a bilayer of MoSiGeN4 (N-Ge-N-Mo-N-Si-N from the bottom) on MoSiGeN4 (N-Si-N-Mo-N-Ge-N from the bottom) midway between AbBcBbA BcCaCcB and AbBcBbA CaAbAaC stacking (sites lettered from the bottom, anions in capitals) was studied in rev-vdW-DF2 (remark: not checked against measurements), where its energy difference from the AbBcBbA BcCaCcB stacking equals 12.02 meV per unit cell and its vertical separation between the closest atomic planes of neighboring layers equals 2.980 Å.
The (N_i + v_Al) complex in Mo3Al8 [C2/m, no. 12] (vacancy on the 4i Al site whose nearest neighbor is Mo at 2.55 Å, cell with β = 101°) was studied in PBEsol + defect scattering theory (remark: not checked against measurements; only the initial slope, as a whole at.% may add far less), where its Δρ0,avg/c in the dilute limit equals 168 μΩ cm per at.%.
polar orthorhombic (Pca21) Hf0.5Zr0.5O2 with Ho on 12.5% of the cation sites and compensating vacancies on 3.12% of the O sites (stress-free, one quasi-random Hf14Zr14Ho4O62 cell, uniform polarization reversal through the tetragonal structure) was studied in r2SCAN+rVV10 (remark: not checked against measurements; the reversed state isn't stable), where its barrier toward the tetragonal phase equals 19.7 meV per formula unit.
2H-MoTe2 (P63/mmc) with V on 12.5% of the Mo sites (1.6×10²¹ cm⁻³) (bulk layered crystal, periodic array of neutral dopants, at the undoped r2SCAN+rVV10 lattice, no spin-orbit coupling) was studied in LAK on r2SCAN+rVV10 geometries (remark: not checked against measurements; its carriers are neither clearly free nor bound), where its vVB/vVB,0 after unfolding, at the one-hole-per-dopant energy equals 0.95, its Bloch spectral weight retained by the unfolded valence band at the level corresponding to one hole per dopant equals 71 %, its valence-band weight on V at the depth one hole per dopant would empty the band to equals 20 % and its share of the band on the replaced atom before doping, valence band, at the level that one hole per dopant would reach equals 10 %.
Within DFT (r2SCAN), Mo segregant at the coincidence interface between Ir(111) and β-Si3N4(0001) (one solute atom per 1.60 nm², matched at 25:3 surface cells, rotated by 30°, Si3N4 strained by 3.2% and 3.2%) (remark: this method missed its lab check; an idealized interface, with no sites tried inside the Si3N4; the fracture surfaces are metastable) is found to have a solute-induced change in the work of separation per solute atom in the Rice-Wang model, solute on the Ir side after fracture (negative = embrittling) of 0.04 eV and a change in work of separation per unit area (solute on the Ir fracture surface) of 0.00 J/m2.
The 19 non-hydroxyl O atoms (those within 4 Å of the defect) at an O vacancy holding two H (charge +2; as one H on metal and a hydroxyl; the missing O was bonded to 1 Ga and 3 Zn; nearest metals Ga at 1.7 Å, Zn at 2.1 Å, Zn at 2.1 Å, Zn at 2.3 Å and Zn at 3.4 Å) in amorphous gallium-zinc oxide (1:5 Ga:Zn) was studied in DFT (r2SCAN) (remark: not checked against measurements; a learned potential made the glass; without the cell's charged background, about 0.2 eV higher per unit of positive charge), where its mean O 1s ΔBE (initial state, same atoms, defective minus defect-free) equals 0.18 eV.
Within r2SCAN ΔSCF on r2SCAN+rVV10 geometries, a Cl atom (in Cl4W; bonded to W, and to Co of the surface; one of 2 alike) of reacted WCl6 (split into Cl4W (on Co) and 2 × Cl (on Co)) on bare Co(0001) slab (coverage 1.19 per nm²) (remark: its lab check passed, but had no case like this; other products may be lower) is found to have a binding energy of the Cl 2p3/2 photoemission line (zero at the Fermi level, calibrated using one measured line) of 198.39 eV.
the aqueous oxidation of the Si-Si bond of SiF3-Si(SiH3)(GeH3)2 (a cluster model of SiGe) by peracetic acid (3 further explicit waters, etchant at 1 mol/L, multistep oxidation) was studied in ωB97M-V/C-PCM//B3LYP-D4 (remark: this method missed its lab check), where its effective activation Gibbs energy at 25 °C (maximum rise above the lowest preceding minimum, reactants included) equals 50.5 kJ/mol and its log₁₀(k_TST/s⁻¹) per bond (25 °C, [etchant] = 1 M) equals 3.9.